DFT-r2SCAN gives Pd<sub>4</sub>TiV (space group Pmmm) an electrons per atom (filled shells, Ti 3d) of 2.7, a band centre from the Fermi level (filled shells, Ti 3d) of -2.20 eV, an electrons per atom (filled shells, V 3d) of 3.7, a band centre from the Fermi level (filled shells, V 3d) of -1.66 eV, an electrons per atom (filled shells, Pd 4d) of 9.3 and a band centre from the Fermi level (filled shells, Pd 4d) of -3.32 eV.
DFT-r2SCAN gives MnRu<sub>2</sub>V<sub>3</sub> (space group P4/mmm) an elastic constant (C11) of 310 GPa, an elastic constant (C12) of 103 GPa, an elastic constant (C13) of 99.9 GPa, an elastic constant (C33) of 311 GPa, an elastic constant (C44) of 95.4 GPa and an elastic constant (C66) of 101 GPa.
r2SCAN+rVV10 predicts that Ag<sub>2</sub>Br<sub>5</sub>Se (space group Cmcm) has a unscreened plasma energy of free electrons of 2.69 eV, a least unscreened plasma energy over polarisations of 0.11 eV, a lowest plasmon of 2.21 eV, an interband onset of 1.87 eV, a width of clear window above plasmon of 0.00 eV and a sunlight absorbed by an opaque piece of 61 %.
DFT-r2SCAN gives In<sub>12</sub>MgSn<sub>3</sub> (space group P4/mmm) a width of hyperbolic range of 0.00 eV and a mean interband ε2 from 800 to 2500 nm of 78.
r2SCAN+rVV10 predicts that TaOBrCl2 (space group C2/m) has an electron density of states mass of 3.1 m_e, an effective density of conduction states at 300 K of 1.3e+20 per cm³, a distance to the next conduction band of 0.03 eV, a hole mass of 5.8 m_e, a hole density of states mass of 9.4 m_e and an effective density of valence states at 300 K of 7.2e+20 per cm³.
r2SCAN+rVV10 predicts that Br<sub>2</sub>NpS<sub>2</sub> (space group C2/m) has a hole mass (along c) of 4.8 m_e, a hole mass (along b) of 14 m_e and a hole mass (normal to the bc plane) of 41 m_e.
DFT-r2SCAN predicts that Al<sub>4</sub>BaMg<sub>8</sub> (space group I4/mmm) has a mean Bader basin volume (Ba) of 29.1 Å³, a mean Bader basin volume (Mg) of 10.5 Å³ and a mean Bader basin volume (Al) of 42.1 Å³.
DFT-r2SCAN gives AlMnPt (space group P6<sub>3</sub>/mmc) a magnetic moment of 1.33 μB per atom.
r2SCAN+rVV10 predicts that C<sub>30</sub>H<sub>40</sub>N<sub>2</sub>O<sub>2</sub>S<sub>4</sub> (space group P-1) has a mean Bader basin volume (C) of 9.1 Å³, a mean Bader basin volume (H) of 6.7 Å³, a mean Bader basin volume (O) of 17.8 Å³, a mean Bader basin volume (N) of 10.8 Å³ and a mean Bader basin volume (S) of 24.3 Å³.
DFT-r2SCAN gives Co<sub>3</sub>Si<sub>2</sub> (space group P-3m1) an elastic constant (C11) of 398 GPa, an elastic constant (C12) of 153 GPa, an elastic constant (C13) of 126 GPa, an elastic constant (C33) of 391 GPa, an elastic constant (C44) of 111 GPa and an elastic constant (C14) of -1.8 GPa.
DFT-r2SCAN gives ordered CaZn<sub>2</sub>Ge<sub>1.5</sub>Si<sub>0.5</sub> (space group P-4m2) a resistivity times mean free path along worst axis of 122 ×10⁻¹⁶ Ω m².
DFT-r2SCAN gives Fe<sub>7</sub>GaN<sub>2</sub> (space group Fm-3m) a wavelength (dip in reflectance) of 610 nm and a reflectance (dip in reflectance) of 45 %.
DFT-r2SCAN predicts that Cs3Zn2PaO6 (space group P-3m1) has an electrons per atom (filled shells, Cs 5p) of 5.9, a band centre from the valence band top (filled shells, Cs 5p) of -7.89 eV, an electrons per atom (filled shells, Zn 3d) of 9.9, a band centre from the valence band top (filled shells, Zn 3d) of -5.30 eV, an electrons per atom (filled shells, Pa 6d) of 1.7 and a band centre from the valence band top (filled shells, Pa 6d) of -2.90 eV.
r2SCAN+rVV10 gives La<sub>2</sub>NiSb<sub>2</sub> (space group P6<sub>3</sub>/mmc) an absorption of a small sphere in water (400 to 700 nm) of 14 μm²/μm³ and an absorption of a small sphere in water (700 to 1350 nm) of 4.8 μm²/μm³.
DFT-r2SCAN predicts that Al<sub>2</sub>C<sub>2</sub>NTi<sub>5</sub> (space group R-3m) has a field gradient Vzz (Al) of -4.31 ×10²¹ V/m², a field gradient's asymmetry (Al) of 0.00, a quadrupole coupling size (Al) of 15.3 MHz, a highest NQR line (Al) of 4.58 MHz, a field gradient Vzz (C) of 0.50 ×10²¹ V/m² and a field gradient's asymmetry (C) of 0.00.
DFT-r2SCAN predicts that AgPb<sub>3</sub>Zr<sub>5</sub> (space group P6<sub>3</sub>/mcm) has an interband ε2 (0.5 eV) of 43, an interband ε2 (0.75 eV) of 25, an interband ε2 (1 eV) of 26, an interband ε2 (1.25 eV) of 26, an interband ε2 (1.5 eV) of 22 and an interband ε2 (2 eV) of 18.